{"formula": "YBO3", "sg": "Cmcm", "xc": "hybrid DFT (HSE06)", "computed Eg [eV]": 7.08}
{"formula": "MoZn3", "sg": "Pm-3m", "xc": "DFT-PBEsol", "volume [A^3/atom]": 13.8}
{"formula": "Li2SiO3", "sg": "Cmc21", "xc": "DFT (r2SCAN)", "modulus of rigidity [GPa]": 55, "Young modulus [GPa]": 135}
{"formula": "TmMoO4", "sg": "P2/c", "case": "no spin", "xc": "DFT (r2SCAN)", "E_form [eV atom⁻¹]": -2.92}